With r2SCAN meta-GGA, we obtain for an O atom (bonded to 1 Ga and 2 Zn; 3.58 Å from the defect) at an O vacancy holding one H (charge -1; as H on metal; the missing O was bonded to 2 In and 1 Ga; nearest metals Ga at 1.7 Å, In at 2.6 Å, Ga at 3.2 Å, Zn at 3.3 Å and In at 3.5 Å) in InGaZnO4 (amorphous, low density, 4.75 g/cm³) (remark: such values missed their lab check; a learned potential made the glass; it may ionize in a larger cell; metals trap two of the electrons, and in HSE06 such forms are almost never as stable as charge +1) a quadrupole coupling C_Q of ¹⁷O of 3.94 MHz and a field-gradient asymmetry η of 0.27.